According to PBEsol on HSE06 bands+SOC, ScGaCO (R-3m) (remark: doubtful) has a c-axis μ$_p$ at 300 K of 4.775 cm²/Vs.

At the PBEsol level, A15 Nb$_3$Ge (+1.5% uniaxial strain along [110]) shows a N(E) within ~0.2 eV of E$_F$ of 1.354 states/eV per atom, an energy relative to the unstrained structure of 1.247 meV atom⁻¹ and a uniaxial stress (tension positive) of 2.327 GPa.

At the r2SCAN level, Sc$_3$IrIn$_2$Al$_3$ (P$\bar{6}$2m) shows a ΔH$_f$ of -0.72 eV/atom.

At the rVV10 level, Si4GeSn3 (Pmm2) (-0.8% biaxial strain in the (010) plane) shows an atomic volume of 26.5 Å3/atom.

At the PBEsol level, Ba$_2$Ag$_2$Al (Immm) (on the lattice of Sr2Ag2Al) shows a wavenumber of the lowest-lying optical phonon at the Brillouin zone centre (negative if imaginary) of 67.05 cm-1.

According to PET-OMAD-S (machine-learned potential), Y$_2$CuIr (P4/mmm) has an atomic volume of 19.6 Å3/atom.

According to HSE06, TaRuN2 (P321) has an atomic volume of 10.9 Å3/atom.

According to r2SCAN, TaInSeCl$_4$ (C2) has a ΔH$_f$ of -1.27 eV/atom.

According to PBEsol, Be$_2$HgZnS$_4$ (R3m) (remark: without LO-TO splitting) has a highest-frequency Γ mode without LO–TO splitting of 623 cm-1.

At the PET-OMAD-S (machine-learned potential) level, In6PAs4Sb (P3m1) shows an atomic volume of 28.8 Å3/atom.

According to PBEsol, Ti$_5$Nb (P6/mmm) has an atomic volume of 16.7 Å3/atom.

At the r2SCAN level, KGaGeSeS$_3$ (P1) shows a volumetric mass density of 3.053 g/cc, a mean nearest-neighbour distance of 2.383 Å, an a-axis length of 6.326 Å, a unit cell dimension b of 6.376 Å, a unit cell dimension c of 6.450 Å and a ⟨d⟩ from the K site to its 4 NNs of 3.087 Å.